DFT results

1. wolfram (W) (Im-3m, no. 229), ordered alloy with chromium at a site fraction x = 1/16 on the tungsten sublattice, uncharged W15Cr ordered cell, symmetry Pm-3m, pulled along [100] under uniaxial stress: r²SCAN (remark: run without spin, though a magnetic state lies lower at the highest stress) volume change at 1% tensile strain 0.5 %, volume change at 2.5% tensile strain 1.1 %, volume change at 5% tensile strain 2.2 %, volume change at 7.5% tensile strain 3.3 %, volume change at 10% tensile strain 4.1 %, volume change at 12.5% tensile strain 4.7 %
2. ZrN (Fm-3m), under a constant hydrostatic pressure of 4 GPa, in tension along [100], other stresses relaxed, stress and strain counted from the hydrostatic state: r²SCAN (remark: past the first instability in r2SCAN) volume change at 10% tensile strain 6.9 %, volume change at 12.5% tensile strain 8.6 %, volume change at 15% tensile strain 10.3 %, volume change at 17.5% tensile strain 11.9 %
3. tungsten monocarbide (WC) (P-6m2, no. 187), WC prototype, tensile loading in the [0001] direction at a fixed negative pressure of magnitude 2 GPa, other stresses relaxed, stress and strain referenced to the hydrostatic state: r²SCAN (remark: past the first instability in r2SCAN) volume change at 12.5% tensile strain 8.6 %, volume change at 15% tensile strain 10.3 %, volume change at 17.5% tensile strain 12.1 %, volume change at 20% tensile strain 13.8 %, volume change at 22.5% tensile strain 15.3 %, volume change at 25% tensile strain 16.6 %
4. tantalum trialuminide (TaAl3) (I4/mmm, no. 139), D0₂₂ lattice compressed along [001] under uniaxial stress, transverse and shear stresses relaxed: r²SCAN relative volume change at 12% compressive strain -5.8 %, relative volume change at 14% compressive strain -5.7 %, relative volume change at 15% compressive strain -5.5 %, relative volume change at 16% compressive strain -5.3 %